* migration of tungsten in the plane of the coincidence interface between Ir(111) and the Ti-terminated (111) face of TiN, 16:13 surface unit cells, twist angle 13.9°, in-plane strain in TiN of 0.8% and 0.8%: RPBE (remark: the same calculation in r2SCAN missed its lab check; an idealized interface; metastable, as the host can rebuild around the defect) energy of the W_Ir–V_Ir pair relative to the most stable W state there 1.17 eV